Calculations on LaAuAsO (P4/nmm) with DFT-r2SCAN yield a number of electrons in occupied 4s states per As atom of 1.7, an occupied As 4s band center relative to the Fermi level of -11.03 eV, a number of electrons in occupied 4p states per As atom of 3.8, an occupied As 4p band center relative to the Fermi level of -2.99 eV, a number of electrons in occupied 2p states per O atom of 4.7 and an occupied O 2p band center relative to the Fermi level of -3.68 eV.
Calculations on the yttrium cobalt indium carbide Y2CoInC (P4/mmm) with DFT-r2SCAN yield a number of electrons in occupied 5p states per In atom of 2.4, an occupied In 5p band center relative to the Fermi level of -2.03 eV, a number of electrons in occupied 2p states per C atom of 3.4 and an occupied C 2p band center relative to the Fermi level of -3.45 eV.